SmCo2B2 (I4/mmm): theory against experiment

Lattice constant c. Calculations give 9.797 Å with DFT (PBEsol). Measurements give 9.673 Å (298 K), 9.671 Å (298 K) and 9.63 Å (298 K).

Lattice constant a. Calculations give 3.53 Å with DFT (PBEsol). Experiment gives 3.581 Å (298 K), 3.563 Å (298 K) and 3.58 Å (298 K).